Computed values

When a N–Ta defect pair (N(O)–Ta(Sn)) in rutile O2Sn [P42/mnm] (energetically preferred configuration in each charge state) is calculated with HSE (remark: the pair may not be bound; the supercell may bias an open shell's anisotropy; not checked against measurements), the slope of the formation energy with tensile biaxial strain in the (001) plane (charge +1, Fermi level at the valence band top) is -44 meV/% and the slope of the formation energy with tensile strain under uniaxial stress along [100] (charge +1, Fermi level at the valence band top) is -9 meV/%.

We ran transition-state theory on rev-vdW-DF2//r2SCAN+rVV10 on the reaction OH* + MeOH → OMe* + H2O (surface group's replacement) on hydroxylated β-Ga2O3 substrate, (010) face, OH site density 5.8 nm^-2 (terminal) and 5.8 nm^-2 (bridging) (1.37 nm² supercell) (remark: not checked against measurements; the barrier may be largely the molecule's release from another site; the products lie above the transition state) and found that its log10 of the rate of crossing the barrier in s⁻¹ (from the gas at 1 Torr, per free site, 100 °C) is 3.8, its log10 of the rate of crossing the barrier in s⁻¹ (from the gas at 1 Torr, per free site, 200 °C) is 3.2, its log10 of the rate of crossing the barrier in s⁻¹ (from the gas at 1 Torr, per free site, 300 °C) is 2.8, its log10 of the rate of crossing the barrier in s⁻¹ (from the gas at 1 Torr, per free site, 400 °C) is 2.6, its log10 of the rate constant of crossing the barrier in s⁻¹ (from the adsorbed state, 100 °C) is 5.6 and its log10 of the rate constant of crossing the barrier in s⁻¹ (from the adsorbed state, 200 °C) is 7.1.